First-principles data

GGA-PBE run on Sn3PbS2Se2, sheet (remark: doubtful: it includes the strain energy of another functional's geometry) finished: energy of mixing from Sn2SSe and Pb2SSe as such sheets = 4.720 meV/atom
r²SCAN run on SnPbSSe, 2D sheet (remark: doubtful: it includes the strain energy of another functional's geometry) finished: energy of mixing from Sn2SSe and Pb2SSe as such sheets = -3.578 meV/atom